Calculated properties

TiSiO4 (space group P-3m1, no. 164)
functional: PBE+U
harmonic average of the effective mass of holes over crystal directions: 1.232 m₀

WMoO6, 2D sheet, biaxial in-plane strain ε = +1.6%
functional: DFT (LDA)
remark: doubtful
conduction band minimum below the vacuum level: 6.75 eV

Mo2ReS3Se3, sheet, +1.5% biaxial strain in its plane
functional: DFT-PBEsol
elastic strain energy: 2.233 meV per atom
mean in-plane stress (σxx + σyy)/2 (negative in compression): 1.292 N/m

YbNiSb (space group F-43m)
functional: PET-OMat-S (machine-learned potential)
formation energy from the elements: -0.91 eV/atom

MnPtPdNi (space group Pmmm, no. 47)
functional: DFT-PBEsol
mean density of states in a window of roughly ±0.2 eV centred on EF: 0.938 states/eV per atom
average electron speed at the Fermi level: 3.184 10⁵ m/s
spin polarisation of the electronic states near the Fermi level: 6.80 %
largest atomic spin magnetic moment: 3.501 μB

CuZnH3 (space group Pm-3m, no. 221), pressurized to 3 GPa
functional: DFT-PBE
calculated band gap: 0.00 eV

Sc2RuAlO6 (space group C2/m, no. 12), pressurized to 12 GPa
functional: DFT-PBE
mean density of states in a window of roughly ±0.2 eV centred on EF: 0.311 states/eV per atom

Ba4Hf3ZrO10S2 (space group P4mm, no. 99), (001) plane strained biaxially by +2%
functional: DFT-PBE
harmonic average of the effective mass of holes over crystal directions: 0.620 m₀
mean in-plane normal stress in the tension-positive convention: 5.888 GPa

Ti8CN7 (space group Cmmm, no. 65), (001) plane strained biaxially by +2%
functional: DFT (r2SCAN)
lattice parameter a: 6.130 Å
b: 12.27 Å
unit-cell edge length c: 4.215 Å
crystal density: 5.165 g/cc
avg. NN distance rNN: 2.108 Å
shortest C–neighbor distance in the first coordination shell: 2.107 Å

Ti3Se5S, 2D sheet, biaxial in-plane strain ε = +1.5%
functional: revPBE
mean density of states in a window of roughly ±0.2 eV centred on EF: 0.202 states/eV per atom

HgZnS2 (space group P3m1, no. 156), (10-10) plane strained biaxially by +1%
functional: HSE06@PBE
calculated direct band gap: 1.365 eV

Mg6S3Se2Te (space group Cm, no. 8)
functional: PET-OMAD-S (machine-learned potential)
GH: 14.72 GPa
Young's modulus (Voigt–Reuss–Hill average): 40.04 GPa

W4S7Se (space group P3m1, no. 156)
functional: HSE06@PBE
calculated band gap: 1.21 eV

HfZrCl8 (space group P2)
functional: optB88-vdW
formation energy from the elements: -2.20 eV/atom

ZnSiN2 (space group P3m1, no. 156)
functional: vdW-DF-cx
K0: 175 GPa

SbFeO3 (space group R3c)
functional: revTPSS
calculated direct band gap: 1.204 eV

ZrTaS2Te2, 2D sheet
functional: DFT-PBE
mean density of states in a window of roughly ±0.2 eV centred on EF: 0.566 states/eV per atom

Si5C2Ge3 (space group I-4m2, no. 119)
functional: DFT-PBE
calculated band gap: 0.00 eV

antifluorite Na2S, (001) plane strained biaxially by -1.6%
functional: RPBE
lowest zone-centre optic mode frequency (negative when imaginary): 188.6 1/cm

Zn2SSe (space group P3m1)
functional: PBE0@PBE
calculated band gap: 3.14 eV

HfTiO4 (space group P-4m2, no. 115)
functional: DFT-PBEsol
remark: without LO-TO splitting
highest phonon wavenumber at q = 0 (without LO–TO splitting): 701 1/cm

GaInY2N4 (space group P4/mmm)
functional: DFT-PBE
remark: doubtful
mean density of states in a window of roughly ±0.2 eV centred on EF: 0.062 states/eV per atom

MgCdSn2O4 (space group Pm, no. 6)
functional: MACE-MPA-0 (machine-learned potential)
GH: 15.60 GPa
Young's modulus (Voigt–Reuss–Hill average): 42.28 GPa
Poisson's ratio (Voigt–Reuss–Hill average): 0.355
longitudinal sound velocity vl (polycrystalline): 3.548 km/s
vt (polycrystal): 1.680 km/s
θD^el: 221.2 K

Ga2AsBi (space group P-4m2, no. 115), pressurized to 0.5 GPa
functional: DFT (r2SCAN)
volume: 22.5 Å³ per atom

HfReS2Se2 (space group P-6m2, no. 187), (0001) plane strained biaxially by -1.2%
functional: PBE+D3(BJ)
mean density of states in a window of roughly ±0.2 eV centred on EF: 0.467 states/eV per atom

NbSi2CGe2 (space group Imm2, no. 44)
functional: PET-OMat-S (machine-learned potential)
GH: 36.04 GPa
Young's modulus (Voigt–Reuss–Hill average): 96.56 GPa

Sn3C2Ge (space group I-4m2, no. 119), ε_[110] = -2%, uniaxial
functional: DFT-PBEsol
volume: 19.4 Å³ per atom

HfMoN (space group P3m1)
functional: DFT-PBEsol
stiffness matrix element C13: 153.1 GPa
stiffness matrix element C33: 446.1 GPa
stiffness matrix element C44: 102.9 GPa
free-carrier plasma energy averaged over all directions: 4.597 eV
intraband plasma frequency ωp (E ∥ ab): 4.486 eV
bare c-axis plasma frequency ωp,c: 4.811 eV

Ge
functional: DFT-PBE
GH: 44.15 GPa
Young's modulus (Voigt–Reuss–Hill average): 106.1 GPa
stiffness matrix element C11: 103.8 GPa
stiffness matrix element C12: 37.14 GPa
stiffness matrix element C44: 53.26 GPa
Poisson's ratio (Voigt–Reuss–Hill average): 0.202
lab value: shear modulus = 56.6 GPa (diamond, isotropic polycrystal average), Young's modulus = 133 GPa (single crystal, 298 K, whisker, along its axis), C11 = 128.4 GPa (single crystal), C12 = 48.26 GPa (diamond, single crystal, 298 K, adiabatic), C44 = 67 GPa (cubic, single crystal, 298 K, adiabatic), Poisson's ratio = 0.279

CsNSe (space group Amm2, no. 38)
functional: PBEsol+D3(BJ)
mean density of states in a window of roughly ±0.2 eV centred on EF: 0.734 states/eV per atom
average electron speed at the Fermi level: 3.676 10⁵ m/s

CoPdNi6 (space group P4/mmm, no. 123)
functional: PET-OMat-S (machine-learned potential)
remark: without LO-TO splitting
highest phonon wavenumber at q = 0 (without LO–TO splitting): 275 1/cm

ZrNiAl-type YPdAl, ε_biax = -3% in the (11-20) plane, all other strains zero
functional: DFT-PBE
avg. NN distance rNN: 2.719 Å
shortest Y–neighbor distance in the first coordination shell: 2.872 Å
maximum distance from Y to its first-shell neighbors: 3.245 Å